crystal	symmetry	case	functional	result
NiCu3	I4/mmm	-	DFT (LDA)	electronic density of states near the Fermi level (within about 0.2 eV) 0.458 states/eV per atom; average electron speed at the Fermi level 5.580 10⁵ m/s
Al2PdSi2	P-3m1	-	DFT-PBEsol	electronic density of states near the Fermi level (within about 0.2 eV) 0.303 states/eV per atom
In	Fm-3m	-	DFT-PBE	electronic density of states near the Fermi level (within about 0.2 eV) 0.455 states/eV per atom; average electron speed at the Fermi level 14.31 10⁵ m/s
hexagonal Pd2Si	-	(0001) biaxial strain, ε = -2%	DFT (LDA)	electronic density of states near the Fermi level (within about 0.2 eV) 0.213 states/eV per atom; E_strained − E_unstrained 5.929 meV/atom; average in-plane stress (tensile positive) -3.501 GPa
rock-salt VC	Fm-3m	-	LDA (VWN)	electronic density of states near the Fermi level (within about 0.2 eV) 0.566 states/eV per atom; average electron speed at the Fermi level 4.663 10⁵ m/s
Sn2InAu2Ag3	Pm	under uniaxial strain of -2.4% in the [001] direction	DFT-PBEsol	electronic density of states near the Fermi level (within about 0.2 eV) 0.303 states/eV per atom; E_strained − E_unstrained 0.748 meV/atom; applied uniaxial stress (σ > 0 for tension) -0.566 GPa
WTaS3Se	-	2D sheet, in-plane uniaxial ε = +2%, ⊥ shortest lattice translation, other dimensions kept constant	DFT-PBE	electronic density of states near the Fermi level (within about 0.2 eV) 0.465 states/eV per atom; E_strained − E_unstrained 4.417 meV/atom; uniaxial stress as force per unit width (positive for tension) 2.299 N/m
CoNiSi2	Pmn21	+1% biaxial strain in the (001) plane	DFT-PBEsol	electronic density of states near the Fermi level (within about 0.2 eV) 0.335 states/eV per atom; E_strained − E_unstrained 2.339 meV/atom; average in-plane stress (tensile positive) 3.306 GPa
TaZrN2	P4/mmm	-	DFT (r2SCAN)	electronic density of states near the Fermi level (within about 0.2 eV) 0.383 states/eV per atom
SnNiMn5Ge	Amm2	-	DFT-PBEsol	electronic density of states near the Fermi level (within about 0.2 eV) 0.864 states/eV per atom; degree of spin polarisation around E_F 11.57 %; maximum local spin moment 1.945 μ_B
LiIrIn2	Fm-3m	-	MS2	electronic density of states near the Fermi level (within about 0.2 eV) 0.375 states/eV per atom; average electron speed at the Fermi level 8.792 10⁵ m/s
delafossite CoPdO2	-	at p = 12 GPa	optB88-vdW	electronic density of states near the Fermi level (within about 0.2 eV) 0.158 states/eV per atom; average electron speed at the Fermi level 5.313 10⁵ m/s
NiMnP	P-62m	-	DFT-PBE	electronic density of states near the Fermi level (within about 0.2 eV) 0.632 states/eV per atom; degree of spin polarisation around E_F -53.75 %; maximum local spin moment 2.342 μ_B
PtCr3	P6_3/mmc	-	DFT (r2SCAN)	electronic density of states near the Fermi level (within about 0.2 eV) 0.998 states/eV per atom
Co2CuAl	P-6m2	on the lattice of Co2AgAl	MS2	electronic density of states near the Fermi level (within about 0.2 eV) 0.875 states/eV per atom; average electron speed at the Fermi level 3.031 10⁵ m/s; degree of spin polarisation around E_F -57.25 %; maximum local spin moment 1.823 μ_B
FeCuK2H6	P4/mmm	-	DFT-PBEsol	electronic density of states near the Fermi level (within about 0.2 eV) 0.468 states/eV per atom; degree of spin polarisation around E_F -79.01 %; maximum local spin moment 2.073 μ_B
MoNbS3Se	-	2D sheet	WC	electronic density of states near the Fermi level (within about 0.2 eV) 0.581 states/eV per atom
orthorhombic PtSi	Pnma	-	AM05	electronic density of states near the Fermi level (within about 0.2 eV) 0.223 states/eV per atom
CrBaSb2	I4/mmm	under uniaxial strain of -0.75% in the [001] direction	DFT-PBE	electronic density of states near the Fermi level (within about 0.2 eV) 0.784 states/eV per atom; maximum local spin moment 3.280 μ_B; E_strained − E_unstrained 0.211 meV/atom; applied uniaxial stress (σ > 0 for tension) -0.235 GPa
HfNbSi4	Amm2	-	DFT-PBEsol	electronic density of states near the Fermi level (within about 0.2 eV) 0.443 states/eV per atom
Pd2HfZrSi4	Pm	-	DFT-PBEsol	electronic density of states near the Fermi level (within about 0.2 eV) 0.372 states/eV per atom
ZnMn6GeC2	P4/mmm	ε = +1.5% along [001], all other strain components zero	DFT (LDA)	electronic density of states near the Fermi level (within about 0.2 eV) 0.853 states/eV per atom; degree of spin polarisation around E_F -21.35 %; maximum local spin moment 1.651 μ_B; E_strained − E_unstrained 3.499 meV/atom; applied uniaxial stress (σ > 0 for tension) 7.058 GPa
Au3Li	I4/mmm	-	DFT-PBE	electronic density of states near the Fermi level (within about 0.2 eV) 0.241 states/eV per atom; average electron speed at the Fermi level 10.66 10⁵ m/s
TaMoP2Cl2	P-6m2	-	PBE+D3(BJ)	electronic density of states near the Fermi level (within about 0.2 eV) 0.658 states/eV per atom